r²SCAN on HSE06 geometries predicts that Au on Si's site next to interstitial Fe in diamond cubic Si [Fd-3m] (charge 0, spin 3/2, about Cs symmetry, nucleus: Si with 4 Si at 2.34 to 2.41 Å and 1 Fe at 2.40 Å, 2.4 Å from the atom with the most spin, mean of 2 alike) (remark: the isotropic part lacks core polarization) has an A_iso(²⁹Si) of -1.02 MHz and a b(²⁹Si) (A∥ = a + 2b) of 2.10 MHz.

r²SCAN on HSE06 geometries predicts that the boron-aluminum pair (BSi–AlSi) in 4H-SiC (4H polytype, charge -1, spin 1/2, on the hexagonal site of Si and the quasi-cubic site of Si, about Cs symmetry, nucleus: Si with 4 C at 1.85 to 1.90 Å, 1.86 Å from the atom with the most spin, mean of 2 alike) (remark: the isotropic part lacks core polarization) has an A_iso(²⁹Si) of 27.6 MHz and a b(²⁹Si) (A∥ = a + 2b) of 0.55 MHz.